compound  symmetry  case  theory  result
AlVC$_2$  P3m1, trigonal  -  MACE-MPA-0 (machine-learned potential)  minimum optical phonon frequency ω$_{min}$ at the Γ point (imaginary modes negative) 117.5 cm⁻¹
Ge5Si2  C2/m  Sb substituting for Ge (site 1 of 5), 10% Sb  GFN1-xTB (tight binding)  calculated occupied-unoccupied gap 0.000 eV